formula & space group & system & method & remark & result \\
\hline
orthorhombic diplatinum silicide & Immm, no. 71 & fixed Cu$_2$Si cell & r²SCAN & without LO-TO splitting & highest zone-center phonon frequency 362 cm-1 \\
tetragonal La$_4$SnSe$_3$ & I4/mmm, no. 139 & - & HSE06 & - & computed band gap 0.0 eV \\
tetragonal TiVCo$_2$Bi$_2$ & P$\bar{4}$m2, no. 115 & - & MS0 & doubtful & volume 18 Å³/atom \\
triclinic Tc$_2$As$_3$P$_5$ & P1, no. 1 & - & r²SCAN & - & density 5.563 g/cm³; mean distance to the nearest neighbour 2.307 Å; lattice constant a 5.375 Å; lattice constant b 6.167 Å; lattice constant c 6.196 Å; mean distance from the Tc site to its 6 nearest neighbours 2.421 Å \\
CoPdAgIn & Pmmm & - & rMS-RPBEl & - & computed band gap 0.0 eV \\
rhombohedral CuInGe$_2$O$_6$ & R3, no. 146 & - & SevenNet-0 (machine-learned potential) & - & volume 11 Å³/atom \\
rhombohedral Zn$_7$SeTe$_6$ & R3m, no. 160 & - & rVV10 & - & computed smallest direct gap 0.552 eV \\
monoclinic ZnAl$_3$ & C2/m, no. 12 & - & GGA-PBEsol & - & density of states within about 0.2 eV of the Fermi level 0.362 states/eV per atom; mean Fermi velocity 12.32 10⁵ m/s; shear modulus (Hill average) 31.40 GPa; Young's modulus (Hill average) 83.69 GPa; Drude plasma energy (mean over directions) 11.02 eV; resistivity times mean free path, ρλ (mean over directions) 5.880 10⁻¹⁶ Ω m² \\
orthorhombic MgScTiCSn & Pmmm, no. 47 & +1.5% axial strain in the [010] direction & r²SCAN & - & lowest optical phonon at the zone centre (negative if imaginary) 122.5 cm⁻¹ \\
trigonal KMgRhCl$_6$ & P312, no. 149 & - & BEEF-vdW & doubtful & hole mass (harmonic mean over directions) 4.753 m_e \\
cubic Nb$_2$MoRu & Fm$\bar{3}$m, no. 225 & - & r²SCAN & - & density of states within about 0.2 eV of the Fermi level 0.454 states/eV per atom; mean Fermi velocity 4.057 10⁵ m/s; Drude plasma energy (mean over directions) 4.760 eV; resistivity times mean free path, ρλ (mean over directions) 14.04 10⁻¹⁶ Ω m² \\
In2GaSb3 & Imm2 & - & LDA & - & volume 32 Å³/atom \\